DFT results

AgBi$_{2}$SbS$_{6}$ (R3) was studied in r2SCAN+rVV10 and r2SCAN, where its maximum longitudinal piezoelectric coefficient e$_{33}$* equals 1.42 C/m², its largest longitudinal piezoelectric charge coefficient equals 62.6 pC/N, its highest shear-mode piezoelectric charge coefficient equals 121 pC/N, its magnitude of the hydrostatic piezoelectric coefficient d$_{h}$ equals 19.7 pC/N, its maximum longitudinal g coefficient equals 157 mV m/N and its maximum piezoelectric coupling k² for the thickness mode equals 10.5 %. 27R-SiC was studied in DFT-r2SCAN, where its maximum longitudinal piezoelectric coefficient e$_{33}$* equals 0.09 C/m², its largest longitudinal piezoelectric charge coefficient equals 0.2 pC/N, its highest shear-mode piezoelectric charge coefficient equals 0.2 pC/N, its magnitude of the hydrostatic piezoelectric coefficient d$_{h}$ equals 0.1 pC/N, its maximum longitudinal g coefficient equals 1.9 mV m/N and its maximum piezoelectric coupling k² for the thickness mode equals 0.0 %.